Simulation summary

We ran HSE12s on Ru_Ta[0] in Rh2RuTa [P4/mmm, No. 123] (32-atom supercell) and found that its density of states within about 0.4 eV of the Fermi energy is 0.470 states/eV per atom.
When Ca8Mg2Rh [C2/m] is calculated with r2SCAN-L, the density of states within about 0.4 eV of the Fermi energy is 0.922 states/eV per atom.
When Cl_O in cubic NbBaO3 (1 in every 24 substituted) is calculated with rMS-RPBEl (remark: doubtful), the density of states within about 0.4 eV of the Fermi energy is 0.288 states/eV per atom.
When InNi4Ca2Sb3 [P-4m2, No. 115] is calculated with HSE06 hybrid DFT, the density of states within about 0.4 eV of the Fermi energy is 0.390 states/eV per atom.
When Ag_Cu (3-fold site) in Cu4LaCa2Si4 [C2/m, No. 12] (1 in every 12 substituted) is calculated with HSE06 hybrid DFT, the density of states within about 0.4 eV of the Fermi energy is 0.353 states/eV per atom.
We ran r2SCAN+SOC on Pb3PdSr [Fmm2, No. 42] and found that its density of states within about 0.4 eV of the Fermi energy is 0.353 states/eV per atom.
When Al_Nb in Ir3Nb [Pm-3m, No. 221] (1 in every 8 substituted) is calculated with LDA (VWN), the density of states within about 0.4 eV of the Fermi energy is 0.515 states/eV per atom.
When In_Al in AlNb4C2 [Cmcm, No. 63] (1 in every 4 substituted) is calculated with r2SCAN+D3(BJ)-ATM+SOC, the density of states within about 0.4 eV of the Fermi energy is 0.417 states/eV per atom.
When a neutral Ag-on-Mg antisite in Mg3Y3AuAgCu [P3] (27-atom cell) is calculated with r2SCAN+D3(BJ), the density of states within about 0.4 eV of the Fermi energy is 0.739 states/eV per atom.
When K_Sr in AuIrSr2C [P4/mmm, No. 123] (1 in every 12 substituted) is calculated with r2SCAN+SOC, the density of states within about 0.4 eV of the Fermi energy is 0.313 states/eV per atom.
We ran r2SCAN meta-GGA on MoCrCN [P-3m1, No. 164] and found that its density of states within about 0.4 eV of the Fermi energy is 0.384 states/eV per atom.
We ran BLYP on InRh3Mg3 [R-3m, No. 166] and found that its density of states within about 0.4 eV of the Fermi energy is 0.293 states/eV per atom.
We ran DFT (PBEsol) on La_Sr in SnPt3Sr2 [R-3m, No. 166] (1 in every 8 substituted) and found that its density of states within about 0.4 eV of the Fermi energy is 0.468 states/eV per atom.
When Ga_Al[0] (9-fold site) in Al2GaCa2 [C2/m, No. 12] (30-atom supercell) is calculated with r2SCAN+SOC, the density of states within about 0.4 eV of the Fermi energy is 0.412 states/eV per atom.
We ran HSE06 hybrid DFT on N_O in plutonium dioxide (PuO2) [Fm-3m, No. 225] (1 in every 16 substituted) (remark: doubtful: the cells may be in different spin or electronic states, so their differences needn't come from the stated change) and found that its density of states within about 0.4 eV of the Fermi energy is 0.163 states/eV per atom and its highest spin moment of any atom is 3.675 μB.
When IrCu2Al9 [P4/mmm] is calculated with DFT-LDA, the density of states within about 0.4 eV of the Fermi energy is 0.332 states/eV per atom.
When ZnHf3O [Cmcm, No. 63] is calculated with HSE12, the density of states within about 0.4 eV of the Fermi energy is 0.360 states/eV per atom.
We ran DFT (PBEsol) on Sn_Si (site 3 of 8) in Si8CGe7 [Pm, No. 6] (1 in every 16 substituted) and found that its density of states within about 0.4 eV of the Fermi energy is 0.112 states/eV per atom.
When Nb2V2C3Si [P3m1, No. 156] is calculated with DFT (PBEsol), the density of states within about 0.4 eV of the Fermi energy is 0.544 states/eV per atom.
We ran MS2 on Bi substituting for Nb (next to 3 C) in Nb4Al2CN [P-3m1] (1 in 16) and found that its density of states within about 0.4 eV of the Fermi energy is 0.412 states/eV per atom.
We ran TM on Ir_Rh in Rh2Au2Sr3Ge4 [C2/m, No. 12] (1 in every 6 substituted) and found that its density of states within about 0.4 eV of the Fermi energy is 0.454 states/eV per atom.
We ran r2SCAN+rVV10 on Mn substituting for Co (next to 9 Co and 3 Ir) in IrCo5 [P-62m] (1 in 30) and found that its density of states within about 0.4 eV of the Fermi energy is 0.838 states/eV per atom, its spin polarization near the Fermi level is -60.24 %, its net μ_spin per cell is 60.45 μB and its highest spin moment of any atom is 3.451 μB.
When B_i[0] in perovskite NiLiH3 (40-atom supercell) is calculated with r2SCAN+rVV10, the density of states within about 0.4 eV of the Fermi energy is 0.143 states/eV per atom.
We ran MGGAC on Mg_In[0] in In3Pd3Mg [R-3m, No. 166] (28-atom supercell) and found that its density of states within about 0.4 eV of the Fermi energy is 0.375 states/eV per atom.
We ran r2SCAN-L on Ni2VSi3 [P-4m2, No. 115] and found that its density of states within about 0.4 eV of the Fermi energy is 0.635 states/eV per atom.
When SnGe2Si3C2 [Cm, No. 8] is calculated with r2SCAN meta-GGA, the density of states within about 0.4 eV of the Fermi energy is 0.129 states/eV per atom and the formation energy referenced to the Pmm2 phases of Ge3Si3C2 and Sn3Si3C2 is 53.20 meV/atom.
We ran r2SCAN+rVV10 on Ir3Cr [Pm-3m, No. 221] and found that its density of states within about 0.4 eV of the Fermi energy is 0.696 states/eV per atom, its spin polarization near the Fermi level is 33.06 % and its highest spin moment of any atom is 2.416 μB.
We ran r2SCAN meta-GGA on Nb_Sc (site 1 of 3) in ZrSc3 [C2/m, No. 12] (1 in every 24 substituted) and found that its density of states within about 0.4 eV of the Fermi energy is 1.438 states/eV per atom.
When Pb_Bi in Bi2Sn6Pd [P31m, No. 157] (1 in every 6 substituted) is calculated with DFT-LDA, the density of states within about 0.4 eV of the Fermi energy is 0.445 states/eV per atom.
We ran SG4 on Ni9Ti2Zr [C2/m, No. 12] and found that its density of states within about 0.4 eV of the Fermi energy is 0.326 states/eV per atom.
We ran optB86b-vdW on Sr_Yb in Os2Yb [P6_3/mmc, No. 194] (1 in every 12 substituted) and found that its density of states within about 0.4 eV of the Fermi energy is 0.987 states/eV per atom.
When Hf_Ta (site 2 of 2) in Ta2TiZrSi8 [Pmm2, No. 25] (1 in every 8 substituted) is calculated with r2SCAN+SOC, the density of states within about 0.4 eV of the Fermi energy is 0.366 states/eV per atom.